With HSE06 + spin-orbit coupling, we obtain for electrons in TeS2O8 [C2/m, No. 12] a Seebeck coefficient at 300 K (doping 1e+18 per cm³) of -511 μV/K, a Seebeck coefficient at 300 K (doping 1e+19 per cm³) of -315 μV/K, a Seebeck coefficient at 300 K (doping 1e+20 per cm³) of -138 μV/K and a Seebeck coefficient at 300 K (doping 1e+21 per cm³) of -40 μV/K.
Calculations on Li3AsO4 [Pmn21] with r2SCAN yield a rms displacement along one axis at 0 K (Li) of 0.080 Å, a rms displacement along one axis at 0 K (As) of 0.036 Å and a rms displacement along one axis at 0 K (O) of 0.057 Å.
Calculations on Cu3Au-type Pt3In (600 K) with r2SCAN yield a median free path (heat carriers) of 5.7 nm, a median speed (heat carriers) of 1.7 km/s and a median lifetime (heat carriers) of 3.2 ps.
With HSE06 + spin-orbit coupling, we obtain for holes in monoclinic indium monoselenide [C2/m, No. 12] a highest power factor over relaxation time (with a coefficient of at least 100 microvolt per K, 300 K) of 6.6 ×10¹⁰ W/(m K² s) and a highest power factor over relaxation time (with a coefficient of at least 100 microvolt per K, 600 K) of 25 ×10¹⁰ W/(m K² s).